crystal; space group; system; functional; remark; result
Cr-Ir compound CrIr5; Amm2, #38; neutral Cr antisite on the Ir site (site 1 of 5), chromium-rich, 36 atoms/cell; HSE06 hybrid DFT; doubtful: it includes the strain energy of another functional's geometry; defect formation energy 0.64 eV
HfZr2N; Immm; -; r2SCAN meta-GGA; -; "density of states within about 0.2 eV of the Fermi level 0.476 states/eV per atom; mean Fermi velocity 4.067 10⁵ m/s"
G-phase MnAl12; -; In at the Al position, 1 in every 24 substituted; HSE06 hybrid DFT; -; density of states within about 0.4 eV of the Fermi level 0.238 states/eV per atom
barium palladium copper nitride Ba2PdCuN; P4/mmm, #123; As at the N position, 1 in every 6 substituted; r2SCAN meta-GGA; -; "lattice constant a 5.761 Å; lattice constant c 3.785 Å; mean distance from the doped site to its 2 nearest neighbours 2.229 Å; change in volume per atom 6.674 %"
Hf2Ti2GeSi7; C2, #5; neutral vacancy on the Si sublattice (next to 1 Ge, 3 Hf, 4 Si and 2 Ti), 24-atom supercell; vdW-DF3-opt1; -; density of states within about 0.4 eV of the Fermi level 0.478 states/eV per atom
Mo-Ru-Cu compound Mo2RuCu; P4mm, #99; Mn at the Mo position (next to 2 Cu, 8 Mo and 4 Ru), 1 in every 16 substituted; MACE-MPA-0 (machine-learned potential); -; substitution energy 0.09 eV
Mn3Se4Te2; P3m1, #156; S at the Se position (site 3 of 4), 1 in every 16 substituted; r²SCAN+rVV10; -; "density of states within about 0.4 eV of the Fermi level 0.343 states/eV per atom; spin polarisation near the Fermi level 70.61 %; net spin moment of the cell 36.79 μB; largest spin moment on one atom 3.541 μB"
Ta-V-Ru compound Ta6VRu; I4/mmm, #139; -; vdW-DF3-opt1; -; density of states within about 0.4 eV of the Fermi level 0.979 states/eV per atom